| Crystal | Space group | Method | Volume [Å^3/atom] |
|---|---|---|---|
| NbTaLiNaO$_6$ | R3 | MACE-MPA-0+D3(BJ) (machine-learned potential) | 11.5 |
| Ti$_2$Hf$_3$SiC$_6$ | P31m | LDA | 12.8 |